First-principles data

When Ni2InGe in P21/m is calculated with r²SCAN, the ρλ figure of merit along the worst transport axis is 15.6 ×10⁻¹⁶ Ω m².
We ran r²SCAN on Ti2RhPd in P4/mmm and found that its 3d orbital population per Ti atom (occupied states) is 2.8, its occupied Ti 3d band center relative to the Fermi level is -2.07 eV, its 4d orbital population per Rh atom (occupied states) is 8.3, its occupied Rh 4d band center relative to the Fermi level is -3.06 eV, its 4d orbital population per Pd atom (occupied states) is 9.2 and its occupied Pd 4d band center relative to the Fermi level is -4.10 eV.